{"compound": "MgInAlSe4", "space_group": "I-4, #82", "method": "RS-DDH", "calculated band gap [eV]": 3.1}